First-principles data

formula; symmetry; system; method; remark; result; observed
NbSiO4; I41md; -; MACE-MPA-0 (machine-learned potential); -; "second-order elastic constant C11 355.7 GPa; second-order elastic constant C12 105.9 GPa; second-order elastic constant C13 170.0 GPa; second-order elastic constant C33 509.0 GPa; second-order elastic constant C44 -88.61 GPa"; -
Na2PtO6; R-3; -; PET-OMat-S (machine-learned potential); -; "second-order elastic constant C11 66.76 GPa; second-order elastic constant C12 48.62 GPa; second-order elastic constant C13 61.63 GPa; second-order elastic constant C33 132.6 GPa; second-order elastic constant C44 20.42 GPa"; -
rock-salt zinc oxide; Fm-3m; -; LDA; doubtful; "second-order elastic constant C11 286.6 GPa; Poisson's ratio (Voigt–Reuss–Hill average) 0.338; vL (polycrystal) 6.556 km s⁻¹"; "ZnO (P63mc): longitudinal speed of sound 6.4 km/s (300 K); ZnO (zincite, P63mc): Poisson's ratio 0.357"
gold; Im-3m; -; PET-MAD-S 1.6 (machine-learned potential); -; "second-order elastic constant C11 107.0 GPa; second-order elastic constant C12 124.8 GPa; second-order elastic constant C44 51.38 GPa"; -
titanium dioxide; P42/nmc; -; MACE-MPA-0 (machine-learned potential); doubtful: the cell is unstable against strain in DFT; "second-order elastic constant C11 51.63 GPa; second-order elastic constant C12 420.3 GPa; second-order elastic constant C13 36.59 GPa; second-order elastic constant C33 83.27 GPa; second-order elastic constant C44 -153.3 GPa"; -
W2Cu; Fm-3m; -; PET-OMat-S (machine-learned potential); -; "second-order elastic constant C11 230.5 GPa; second-order elastic constant C12 205.1 GPa; second-order elastic constant C44 -69.27 GPa"; -
Li5ScN2Te; P4/mmm; on the lattice of Li5GaN2Te; LDA; -; "second-order elastic constant C11 80.25 GPa; second-order elastic constant C12 23.79 GPa; second-order elastic constant C13 23.65 GPa; second-order elastic constant C33 265.9 GPa; second-order elastic constant C44 -19.03 GPa"; -
SnO2; P3221; on the lattice of TiO2; rigid-ion Morse (force field); -; "second-order elastic constant C11 6.67 GPa; second-order elastic constant C12 3.04 GPa; second-order elastic constant C13 -1.40 GPa; second-order elastic constant C33 29.64 GPa; second-order elastic constant C44 0.77 GPa"; -